Simulation summary

Calculations on MgAl2O4 (Cmcm) with TM yield a computed Eg^dir of 5.308 eV. With DFT-r2SCAN, we obtain for ordered In0.75Al0.25N (No. 215) ((001)-plane biaxial strain: +2%, cell clamped out of plane) a strain energy of 10.90 meV/atom and a mean in-plane stress σ∥ (positive = tensile) of 6.196 GPa. With DFT-r2SCAN, we obtain for CuAuSb (No. 216) a volume per atom of 20.5 Å³/atom. Calculations on MgTaNi2 (Fm-3m) (on the lattice of MgTaRu2) with WC yield a magnetic moment of 0.00 Bohr magnetons per atom. With r2SCAN+rVV10, we obtain for AlCoGe (No. 129) a magnetic moment of 0.19 Bohr magnetons per atom. Calculations on CaMg2Sb2 (P-3m1) with DFT-PBEsol yield a hole eff. mass (directional harmonic avg.) of 0.207 m₀. With Stillinger-Weber (force field), we obtain for Hg3Cd3Se5Te (No. 156) an elastic stiffness constant C44 of 20.60 GPa, a Poisson's ratio (Voigt–Reuss–Hill average) of 0.304, an isotropic aggregate VP of 3.367 km/s, an aggregate shear-wave velocity VS of 1.785 km/s and a θD from elastic constants of 193.8 K. With DFT-PBEsol, we obtain for LuAgSSe (R-3m) (-3% biaxial strain in the (11-20) plane) a computed Eg^dir of 1.376 eV.